Simulation summary

V3BO (Cmcm); r²SCAN; bulk modulus B: 224 GPa